Computed values

compound & theory & remark & result \\
\hline
InGaAs$_2$(100) [zincblende (110)] contacted by niobium arsenide (001) & r2SCAN+rVV10 with HSE06 band edges & this method failed a lab check: a barrier's change between two metals on one substrate & electron barrier height 0.20 eV; hole barrier height 0.36 eV \\
Ta(110) on Zr-ended CaZrO3(010) (orthorhombic perovskite structure) & r2SCAN+rVV10 with HSE06 band edges & - & electron barrier height 1.46 eV \\
amorphous TiO2 on 3C-SiC & r2SCAN with hybrid band edges & a learned potential made the glass; this method failed its lab check & CBO (TiO$_2$ − 3C-SiC) 0.637 eV; VBO (3C-SiC − TiO$_2$) 1.802 eV \\
rhodium(111)–platinum disulfide monolayer interface & r2SCAN+rVV10 with HSE06 band edges & this method failed a lab check: a barrier's change between two contacts, against spectra & electron barrier height 1.28 eV; hole barrier height 1.37 eV \\
SrZn$_2$P$_2$(0001) contacted by SrAg$_5$(10$\bar{1}$0) & r2SCAN+rVV10 with HSE06 band edges & this method failed a lab check: a barrier's change between two metals on one substrate & electron barrier height 0.51 eV; hole barrier height 0.93 eV \\
Sc$_3$RuC$_4$/gallium nitride (10$\bar{1}$0) contact & r2SCAN with HSE06 band edges & this method failed its lab check & electron barrier height 1.08 eV; hole barrier height 2.08 eV \\
TaN$_{0.24}$O$_{2.14}$/indium arsenide interface & r2SCAN with hybrid band edges & a learned potential made the glass; this method failed its lab check & CBO (TaN0.24O2.14 − InAs) 2.483 eV; VBO (InAs − TaN0.24O2.14) 2.064 eV \\
osmium(0001)–B-type pentoxide-type niobium pentoxide (110) interface & r2SCAN+rVV10 with HSE06 band edges & - & electron barrier height 1.29 eV \\
silver(111)–berlinite-type gallium phosphate (01$\bar{1}$2) interface & r2SCAN+rVV10 with HSE06 band edges & - & electron barrier height 2.53 eV \\
ScNi$_2$/AlGaN$_2$(10$\bar{1}$0) contact & r2SCAN with HSE06 band edges & this method failed its lab check & electron barrier height 2.10 eV; hole barrier height 2.08 eV \\
osmium/gallium antimonide (001) contact & r2SCAN with HSE06 band edges & this method failed a lab check: a barrier's change between two contacts on one III–V crystal; this method failed a lab check: a barrier's change between two nitrides or other such compounds on Si or Ge & electron barrier height 0.34 eV; hole barrier height 0.20 eV \\
RhGa/4H-SiC(0001) contact & r2SCAN with HSE06 band edges & this method failed its lab check & electron barrier height 1.66 eV; hole barrier height 1.47 eV \\